First-principles data

compound; case; theory; remark; infrared intensity per cell for polarization perpendicular to the surface [km/mol]
α-cristobalite SiO2(101) with 4.9 single silanols per nm²; "band of the C-C stretch of CH2 bonded to two C (mixed with the bend of CH bonded to two C and Ir; 2 modes per cell) at the reacting site after the step O-H* + Ir(MeCp)(chd) → O-Ir(chd)* + MeCpH (chd = 1,3-cyclohexadiene), 1.6 nm² cell"; PBEsol; "not checked against measurements; the product may have lower forms"; 14